Cu3Au-type PtCu3 (uniaxially strained by +3% along [110]) was studied in LDA (VWN) (remark: doubtful), where its mean carrier speed at the Fermi energy equals 5.282 10⁵ m/s.
Within PET-OMat-S (machine-learned potential), monoclinic CsTlIn2ICl3 (space group Pm) (remark: doubtful: it relaxed to a cell whose proportions differ from the given one's by over 8%) is found to have a formation energy of -1.18 eV/atom.
Within MACE-MPA-0 (machine-learned potential), tetragonal TiCoIrAl (space group P4222) (in the TiCoNiAl lattice) is found to have a polycrystalline shear modulus in the Voigt-Reuss-Hill approximation of 86.87 GPa, a Young's modulus (Voigt–Reuss–Hill average) of 237.0 GPa, a c11 of 352.9 GPa, a c12 of 259.0 GPa, a c13 of 260.7 GPa and a c33 of 352.6 GPa.
orthorhombic Li2LaNi (space group Cmcm) was studied in r²SCAN, where its formation energy equals -0.03 eV/atom.
Within r²SCAN, Ga2Al3P5 (space group Cm) is found to have a shortest Al–neighbor distance in the first coordination shell of 2.364 Å and a longest Al bond length in the first coordination shell of 2.369 Å.
tetragonal SrTe3 (space group P-421m) (at p = 2 GPa) was studied in HSE06, where its calculated lowest direct bandgap equals 1.490 eV.
monoclinic ordered Sr0.5Ca0.5O2 (space group C2) was studied in PBEsol, where its directional harmonic mean hole mass ⟨1/m_h*⟩⁻¹ equals 1.477 m_0, its polycrystalline shear modulus in the Voigt-Reuss-Hill approximation equals 39.45 GPa, its Young's modulus (Voigt–Reuss–Hill average) equals 102.8 GPa, its Poisson's ratio (Voigt–Reuss–Hill average) equals 0.303 and its longitudinal sound velocity v_l (polycrystalline) equals 6.005 km/s.
Within PBEsol, rhombohedral LiCa2AgCl6 (space group R3) (at p = 1 GPa) is found to have an average electron effective mass of 0.48 m_0.